Computed values

Calculations on Nb₁₁Cu (Immm, No. 71) with PBEsol yield a lowest optical phonon frequency at Γ (imaginary shown as negative) of 108.3 cm⁻¹.

Calculations on LaWN₃ (Pmc2₁, No. 26) (using the YWN₃ cell parameters) with PBEsol yield a lowest optical phonon frequency at Γ (imaginary shown as negative) of 50.82 cm⁻¹, an orientationally averaged electronic relative permittivity εr,∞ of 11.09 and a long-wavelength index of refraction (isotropic average) of 3.330.

With r²SCAN, we obtain for Sr2ZnWO6 (I4/m) a lowest optical phonon frequency at Γ (imaginary shown as negative) of 14.59 cm⁻¹, an orientationally averaged electronic relative permittivity εr,∞ of 4.389, a long-wavelength index of refraction (isotropic average) of 2.095 and a signed birefringence (nε − nω) of 0.010.

Calculations on Rb₄AuI₂Cl (P2/m, No. 10) with r²SCAN yield a lowest optical phonon frequency at Γ (imaginary shown as negative) of 24.84 cm⁻¹, an orientationally averaged electronic relative permittivity εr,∞ of 2.779 and a long-wavelength index of refraction (isotropic average) of 1.667.

With PET-OMat-S (machine-learned potential), we obtain for AlB₄N₅ (Imm2, No. 44) a lowest optical phonon frequency at Γ (imaginary shown as negative) of 287.4 cm⁻¹, a direction-averaged lattice contribution to the thermal conductivity at 300 K of 149.6 W m-1 K-1 and an isotropic average of the lattice thermal conductivity tensor at 300 K in the absence of isotopic disorder of 167.8 W m-1 K-1.

Calculations on Pd₃WSe₅ (R3, No. 146) with r²SCAN yield a lowest optical phonon frequency at Γ (imaginary shown as negative) of 32.94 cm⁻¹.

With r²SCAN, we obtain for MnCo (Pmma, No. 51) (under an applied pressure of 2 GPa) a lowest optical phonon frequency at Γ (imaginary shown as negative) of 158.7 cm⁻¹.

Calculations on Ga₄Al₂P₃As₃ (P4̄m2, No. 115) with GFN1-xTB (tight binding) yield a lowest optical phonon frequency at Γ (imaginary shown as negative) of 50.43 cm⁻¹.

With PBEsol, we obtain for Ca2OTe (I-42d) (on the lattice of Cd2OTe) a lowest optical phonon frequency at Γ (imaginary shown as negative) of -55.16 cm⁻¹.

Calculations on PdSnF6 (R-3) (-0.75% biaxial strain in the (0001) plane) with r²SCAN yield a lowest optical phonon frequency at Γ (imaginary shown as negative) of -57.79 cm⁻¹.

Calculations on Mg₂Zn₃STe₄ (R3m, No. 160) (+1% (112̄0) biaxial strain) with PBEsol yield a lowest optical phonon frequency at Γ (imaginary shown as negative) of 28.85 cm⁻¹.

With GFN1-xTB (tight binding), we obtain for In₄N₃As (Pmm2, No. 25) a lowest optical phonon frequency at Γ (imaginary shown as negative) of 22.62 cm⁻¹.